Calculated properties

baddeleyite-type HfO₂, substitutional Zr on the Hf site paired with substitutional Ca on the Hf site (Zr(Hf)–Ca(Hf)), charge -1, spin 1/2, about C1 symmetry, nucleus: Hf with 7 O at 2.03 to 2.27 Å, 3.99 Å from the atom with the most spin | HSE06 (remark: this charge is never the stable one; the isotropic part lacks core polarization) | ¹⁷⁷Hf Fermi contact hyperfine interaction: 8.28 MHz | ¹⁷⁷Hf anisotropic hyperfine parameter b (A∥ = a + 2b): 3.38 MHz
O diffusion along the coincidence interface of W(001) with TiN(001), commensurate 8:9 interface supercell, rotated 45°, TiN strained -0.2%/-0.2% | r2SCAN (remark: this method missed its lab check; an idealized interface) | E(substitutional O) − E(most stable O state there): 0.55 eV | energy of interstitial O above the most favourable O configuration there: 0.00 eV
W in Im3̄m, cubic, step kink (step edge ∥ [11̄1]) on the (110) surface, averaged over tungsten atoms having 12 neighbors within a 3.28 Å radius, from high-index (13 11 4̄) without reconstruction, 9.1 Å between kinks, terraces of width 9.3 Å | PBEsol | outward displacement from the bulk position normal to the vicinal surface: 0.04 Å | average bond length change relative to bulk: -0.4 % | mean energy of the filled d states (EF set to zero): -2.67 eV
In-Zn-O in the amorphous phase (In:Zn at. ratio 5:1), O atom (bonded to 3 In and 1 Zn; 3.26 Å from the defect) at an O vacancy holding one H (charge +1; as H on metal; the missing O was bonded to 4 In; nearest metals In at 2.1 Å, In at 2.2 Å, In at 2.2 Å, In at 2.4 Å and In at 3.8 Å) | LAK on r2SCAN geometries (remark: such values missed their lab check; a learned potential made the glass; includes a lasting rearrangement of the glass) | NQCC C_Q for ¹⁷O: -3.04 MHz
glassy SnO₂, one Ne atom, at one cell's bottleneck, in a ring of 4 Sn and 4 O atoms, centred 0.65 Å from the nearest atom of the undisturbed glass, closest contact Ne to O 2.18 Å, at the transition state | r2SCAN+rVV10 (remark: a learned potential made the glass; bonds of the glass change) | Ne Bader charge: -0.06 e | maximum displacement d_max of any glass atom: 1.57 Å | distortion energy of the glass matrix: 2.01 eV
aqueous-phase reaction GaF₂(H₂O)-NHGa(OH)₂(H₂O) + H₂O₂ breaking the Ga-N bond but not the O-O bond of H₂O₂ (cluster model of GaN), pathway with the entering group first bound to the metal, at 1 M etchant with 3 more explicit waters | r2SCAN-D4/SMD//B3LYP-D4 (remark: this method missed its lab check; the change with temperature is unreliable; the metal has fewer neighbors than in many solids, so may react far more easily than its film; the metal may hold too few waters; ωB97M-V's barriers on metals are below measured ones; forms with a further bridge, which can be much lower, were left out) | per-bond log10 TST rate (rate in s⁻¹) for 1 M etchant at T = 80 °C: 1.8
YF₃(010) slab with one more YF₃ unit, reaction Y(hfac)* + 2 F* → YF2(hfac)(g) at the added Y atom (originally bonded to 6 F), 1.66 nm² surface cell | HSE06-D3(BJ)//r2SCAN+rVV10 (remark: not checked against measurements) | desorption energy of the etching product: 3.06 eV
the gas-phase protolysis AlH(CH3)2 + (CH3)3CNH2 → AlH((CH3)3CNH)(CH3) + CH4 | PBE0-D3(BJ)//ωB97X-D3(BJ) (remark: the same calculation in ωB97M-V missed its lab check on activation energies) | ΔH‡(298 K) relative to separated reactants on the singlet surface: -1.6 kJ mol⁻¹
F-covered monoclinic ZrO₂(1̄11), 18.0 F atoms/nm², reaction Zr(dmae)2* + 2 F* → Zr vacancy + ZrF2(dmae)2(g) (dmae = 2-dimethylaminoethoxide) at a top Zr atom (originally bonded to 6 F; already out on the surface, 6.4 Å from its lattice site), 1.33 nm² supercell with the surface rebuilt | rev-vdW-DF2//r2SCAN+rVV10 (remark: not checked against measurements; includes a rearrangement of the surface; the surface has many rebuilt forms, and lower ones may exist; the surface is metastable, as it has a lower form) | desorption energy of the etching product: 3.26 eV
clean Cu₂O(111), Si atom (in Cl3Si; bonded to 3 Cl, and to O of the surface) of reacted SiCl4 (split into Cl3Si (on Cu and O) and Cl (on Cu)), 0.81 nm⁻² coverage | PBEsol ΔSCF on r2SCAN+rVV10 geometries (remark: not checked against measurements; another termination may be more stable; the surface is metastable, as it has a lower form; includes a rearrangement of the slab; other products may be lower; less sure, as electrons probably drifted into a level that the hole pulls down) | EB(Si 2p3/2) − EB(Si 2p3/2 of Si bonded to 4 Cl in gas-phase SiCl₄): -1.58 eV
Mo₂C in Pbcn, orthorhombic, one O atom captured by the C monovacancy, O adjacent to 6 Mo, relative to the defect-free crystal and gas-phase O₂, pure C as reservoir for the removed C | r2SCAN (remark: not checked against measurements) | E_sol (no ZPE): -0.78 eV | zero-point-corrected energy of solution ΔE_sol: -0.76 eV
non-crystalline In₂O₃, O atom (bonded to 4 In; 3.28 Å from the defect) at an O vacancy (charge +2; the missing O was bonded to 4 In; nearest metals In at 2.1 Å, In at 2.3 Å, In at 2.6 Å, In at 2.7 Å and In at 3.3 Å) | LAK on r2SCAN geometries (remark: such values missed their lab check; a learned potential made the glass) | NQCC C_Q for ¹⁷O: 1.03 MHz